* C5Cl8F4N2O [C2/c]: r2SCAN+rVV10 first-shell ⟨d⟩ at the Cl site 1.771 Å
* Li3UO4 [P2/c]: SevenNet-l3i5 (machine-learned potential) incompressibility 70 GPa
* ordered Sn₀.₅Si₀.₅As [I4̄2d, no. 122]: DFT-r2SCAN cell volume per atom 24.3 Å^3/atom
* RuCl₂F₆ [R3̄, no. 148]: OFR2 magnetization M 0.22 μ_B/atom
* ZrSrF₆ [Fm3̄m, no. 225]: DFT-HSE06 (remark: doubtful: it includes the strain energy of another functional's geometry) formation energy per atom -4.04 eV/atom
* Ir₆Hf₃TiY₂ [Immm, no. 71]: DFT-r2SCAN DOS near E_F (about ±0.4 eV) 0.612 states/eV per atom
* Ga₃AlS₄Cl₄ [Cm, no. 8]: HSE06+D3 first-shell ⟨d⟩ at the Cl site 2.115 Å
* CoZrSi [P6₃mc, no. 186]: PET-OMat-S (machine-learned potential) incompressibility 152 GPa
* C₉Fe₃O₉Te₂ [P1̄, no. 2]: r2SCAN+rVV10 calculated energy gap 1.93 eV
* ordered Pt₃In₀.₅Al₀.₅ [P4/mmm, no. 123]: HSE12s DOS near E_F (about ±0.2 eV) 0.567 states/eV per atom
* Zn₄Cd₂S₃Se₃ [P3m1, no. 156]: PET-MAD-S 1.6+D3(BJ) (machine-learned potential) (remark: without LO-TO splitting) maximum zone-center phonon frequency (no LO-TO splitting) 326 cm-1
* AlCuFe [P4/nmm, no. 129], parallel spins: PBEsol+SOC magnetization M 0.64 μ_B/atom
* MnNi₃La₂Si₄ [P4̄m2, no. 115]: DFT-PBEsol shear sound speed (polycrystalline) 3.184 km/s, Debye temperature Θ_D from the average sound velocity 419.1 K
* SnGaH5 [Immm]: DFT-r2SCAN cell volume per atom 11.8 Å^3/atom
* CaWS4 [P2/c]: DFT-r2SCAN CBM effective mass 1.11 m0
* CaRbSbBr₆ [P3̄1c, no. 163]: PET-OMat-S (machine-learned potential) Voigt–Reuss–Hill shear modulus 4.12 GPa, Hill Young's modulus E_H 10.89 GPa, highest Γ-point phonon frequency of the simulation cell 219.3 cm-1, total energy with respect to the P312-ordered phase -0.129 meV per atom, ν_H 0.322, longitudinal acoustic velocity (polycrystalline average) 2.195 km/s